First-principles data

Q: What does r²SCAN give for In2HfO5 [Cmcm]?
A: The calculated density is 7.09 g cm⁻³, the ΔE vs. competing phases is 75 meV per atom and the cohesive energy per atom is 5.68 eV/atom.

Q: What does r²SCAN+rVV10 give for GaP3N6 [P1]?
A: The calculated density is 3.83 g cm⁻³ and the cohesive energy per atom is 4.82 eV/atom.

Task: estimate the r²SCAN result for AgInSb2 [P4_2/mmc, tetragonal].
Answer: calculated density 5.49 g cm⁻³, ΔE vs. competing phases 304 meV per atom, cohesive energy per atom 2.41 eV/atom and density of states at the Fermi energy 0.38 per eV per atom

Task: estimate the r²SCAN result for Y2MnNi2Ge5 [Ibam, orthorhombic].
Answer: calculated density 7.06 g cm⁻³, ΔE vs. competing phases 42 meV per atom, cohesive energy per atom 4.61 eV/atom and density of states at the Fermi energy 0.36 per eV per atom

Q: What does r²SCAN give for Mn8Si [R-3m, rhombohedral]?
A: The calculated density is 6.25 g cm⁻³, the ΔE vs. competing phases is 92 meV per atom, the cohesive energy per atom is 3.42 eV/atom and the density of states at the Fermi energy is 0.75 per eV per atom.

Task: estimate the r²SCAN+rVV10 result for NiHf2GeTe5 [P-3m1, trigonal].
Answer: calculated density 7.74 g cm⁻³ and density of states at the Fermi energy 0.30 per eV per atom

Task: estimate the r²SCAN+rVV10 result for YHfSnN3 [Pnma, orthorhombic].
Answer: calculated density 7.43 g cm⁻³, ΔE vs. competing phases 77 meV per atom and cohesive energy per atom 6.19 eV/atom

Task: estimate the r²SCAN result for Mo7C2 [P2_1/c, monoclinic].
Answer: calculated density 9.48 g cm⁻³, ΔE vs. competing phases 50 meV per atom, cohesive energy per atom 6.11 eV/atom and density of states at the Fermi energy 0.55 per eV per atom

Q: What does r²SCAN+U+rVV10 give for Fe7Si3O10(OH)8 [P1, triclinic]?
A: The calculated density is 3.49 g cm⁻³ and the ΔE vs. competing phases is -3 meV per atom.

Task: estimate the r²SCAN+rVV10 result for YSe2F [C2, monoclinic].
Answer: calculated density 4.78 g cm⁻³, ΔE vs. competing phases 49 meV per atom and cohesive energy per atom 5.05 eV/atom

Task: estimate the r²SCAN+U result for SrCa2MnAsF5 [P6_3mc, hexagonal].
Answer: calculated density 3.85 g cm⁻³ and ΔE vs. competing phases 82 meV per atom

Task: estimate the r²SCAN result for La2Ni17 [P6/mmm].
Answer: calculated density 8.72 g cm⁻³, ΔE vs. competing phases 109 meV per atom, cohesive energy per atom 4.62 eV/atom and density of states at the Fermi energy 0.99 per eV per atom

Task: estimate the r²SCAN result for MnPd2Al2 [I4mm, tetragonal].
Answer: calculated density 7.38 g cm⁻³, ΔE vs. competing phases 66 meV per atom, cohesive energy per atom 4.40 eV/atom and density of states at the Fermi energy 0.35 per eV per atom

Task: estimate the r²SCAN+rVV10 result for IrSe2 [P-1] (no spin).
Answer: calculated density 9.21 g cm⁻³ and cohesive energy per atom 4.68 eV/atom

Task: estimate the r²SCAN+rVV10 result for Ta2Te5 [P21/m].
Answer: calculated density 8.65 g cm⁻³, ΔE vs. competing phases 45 meV per atom, cohesive energy per atom 4.51 eV/atom and density of states at the Fermi energy 0.51 per eV per atom

Task: estimate the r²SCAN+rVV10 result for Mo(NH3)4O(OH)·2H2O [Cm, monoclinic].
Answer: calculated density 1.89 g cm⁻³, ΔE vs. competing phases 55 meV per atom and cohesive energy per atom 3.61 eV/atom